Simulation summary

SnFBr (P21/m) was studied in rVV10, where its calculated bandgap energy equals 2.0 eV.
La2Pt4Ga3Si (C222) was studied in DFT (r2SCAN), where its density of states N(E) averaged over approximately EF ± 0.4 eV equals 0.484 states/eV per atom.
Within DFT (PBEsol), ordered Sr1.5Ca0.5ScAg4Ge3 (Fmm2) is found to have a volume of 21 Å³ per atom.
TiNi12Sb3 (P4/mmm) was studied in DFT (r2SCAN), where its density of states N(E) averaged over approximately EF ± 0.4 eV equals 0.657 states/eV per atom.